Calculated properties

Within MACE-MPA-0 (machine-learned potential), the TiCoSi (10-10) surface (No. 189) (15.6 Å thick film) is found to have a surface energy of 2.7 J/m2.
Within GGA-PBE, the CoNiSi4 (1 0 1) surface (No. 123) (6.2 Å thick film) (remark: doubtful: it includes the strain energy of another functional's geometry) is found to have a surface energy of 1.3 J/m2.
the CuAu-type NiPt (1 1 0) surface (7.6 Å thick film) was studied in GGA-PBEsol, where its surface energy equals 2.4 J/m2.
Within PET-OMat-S (machine-learned potential), the fluorite-type nickel disilicide (1 1 1) surface (9.4 Å thick film) is found to have a surface energy of 1.1 J/m2.
Within WC, the PbSnTe2 (11-20) surface (No. 166) (9.0 Å thick film) (remark: doubtful: it includes the strain energy of another functional's geometry) is found to have a surface energy of 0.4 J/m2.
Within GGA-PBE, the TiAg (1 0 0) surface (No. 129) (5.7 Å thick film) (remark: doubtful: it includes the strain energy of another functional's geometry) is found to have a surface energy of 1.5 J/m2.
the Hg3Se2Te (0 1 0) surface (No. 44) (6.8 Å thick film) was studied in SevenNet-l3i5 (machine-learned potential), where its surface energy equals 0.2 J/m2.